Computed values

Sr6Lu2Al4O15 (C2) by HSE06 => calculated E_g 5.71 eV
Cs6HI3Cl2 (C2/m) by r²SCAN+rVV10 => calculated E_g 3.65 eV